At the HSE06 level, marcasite-type ruthenium diarsenide (Pnnm) shows a static relative permittivity of 27.1. At the r2SCAN level, Ba2MgB2O6 (R-3m) shows a static relative permittivity of 11.3. According to HSE06, Lu2Ge2O7 (lutetium pyrogermanate) (C2/m) has a static relative permittivity of 11.1. According to r2SCANh, Li3AsO4 (trilithium arsenate) (Pmn2_1) has a static relative permittivity of 5.4. According to r2SCANh, BaN3Cl (P2_1/m) has a static relative permittivity of 7.6. According to r2SCANh, MgCdZn2S4 (I-42m) has a static relative permittivity of 7.9. At the r2SCANh level, GeSe2O6 (P2_1/c) shows a static relative permittivity of 7.0. According to r2SCAN+rVV10, stannite silver zinc tin sulfide has a static relative permittivity of 9.6. At the HSE06 level, ScCu3Se3 (R-3) shows a static relative permittivity of 18.5. According to r2SCANh, GaZn2AgSe4 (I-4) has a static relative permittivity of 9.6. According to r2SCAN+U, with HSE06's ε∞, LiNi2H3P4O14 (Cc) has a static relative permittivity of 5.6. According to r2SCANh, Na2W2O7 (Cmc21) has a static relative permittivity of 94.1. In the lab, Na2W2O7 (Cmce) shows a static permittivity of 8.1 (ceramic, microwave frequency).